Computed values

Calculations on an N atom (bonded to N and C, and to Hf of the surface) of intact adsorbed benzotriazole on bare monoclinic HfO2(-111) (coverage 0.76 per nm²) with HSE06 ΔSCF on r²SCAN+rVV10 geometries (remark: not checked against measurements; at best metastable, as a reacted form is lower; less sure, as electrons probably drifted into a level that the hole pulls down) yield a core-level N 1s binding-energy shift (relative to N bonded to N and C in gaseous benzotriazole) of 0.95 eV.
With HSE06 on r²SCAN geometries, we obtain for an O atom (bonded to 1 In, 1 Ga and 1 Zn; 3.27 Å from the defect) at an O vacancy holding one H (charge -1; as H on metal; the missing O was bonded to 1 In, 1 Ga and 2 Zn; nearest metals Ga at 1.7 Å, Zn at 1.9 Å, Zn at 1.9 Å, In at 2.6 Å and Ga at 3.2 Å) in amorphous In-Ga-Zn-O (In:Ga:Zn = 4:2:3) (remark: such values missed their lab check; a learned potential made the glass; metals trap two of the electrons, and in HSE06 such forms are almost never as stable as charge +1) a ¹⁷O C_Q of 4.59 MHz.
Calculations on gaseous ZnEt(NEtMe) (name: ethyl(ethylmethylamido)zinc) with binary-encounter-Bethe (BEB) theory on G0W0 levels//ωB97X-D3(BJ) (remark: not checked against measurements) yield an incident electron energy at maximum ionization cross section of 78 eV.
Calculations on an interstitial Be atom in tungsten (#223) with optB86b-vdW on r²SCAN geometries (remark: not checked against measurements) yield an E_sol(Be) vs. bulk Be of 3.49 eV.
Calculations on diffusion of interstitial P in intermetallic Ni2Al3 (#164) (stable configuration: substitutional P on the Al sublattice plus the ejected Al atom) with RPBE on rescaled r²SCAN geometries (remark: not checked against measurements) yield an Em (3D diffusion, without ZPE) of 2.42 eV and a migration energy Em for three-dimensional diffusion including r2SCAN ZPE of 2.40 eV.
With r²SCAN-D4//ωB97X-D3(BJ), we obtain for the product adduct in the gas-phase ligand-exchange reaction of InHCl2 with SiH4 to give InH2Cl and SiH3Cl (singlet spin state) (remark: not checked against measurements) a relative enthalpy ΔH at 298 K (isolated reactants taken as zero) of -7.9 kJ mol⁻¹.
With r²SCAN+rVV10 on rescaled rev-vdW-DF2 geometries, we obtain for H in place of one Ru atom 4.4 Å below the Ru(10-11) surface (H sits at the side of the vacancy, whose formation is included) (remark: the same calculation in rev-vdW-DF2 missed its lab check on pure metals) a substitution energy E_sub, H on Ru site, μ_H = ½ μ(H2, gas), μ_Ru = μ(bulk Ru) of 2.59 eV.
Calculations on perovskite SrTiO3 with 4 Sr replaced by Ba in a supercell of 8 formula units (one quasi-random cell, (110) film at 0% biaxial strain, space group Cc, pseudocubic axes a ≤ b) with DFT-PBEsol (remark: not checked against measurements; for one orientation of the dopants) yield a cell length a of 3.942 Å, a cell parameter along the b axis of 3.942 Å, a c-axis lattice constant of 3.941 Å, a volume per f.u. of 61.24 Å³, an average cation–anion–cation bond angle between linked octahedra of 173.8 deg and a largest cell-angle deviation Δθ_max from 90° of 0.1 deg.